DFT results

At the r²SCAN level, PbBO2F [P21, #4] shows a formation energy of -2.31 eV/atom.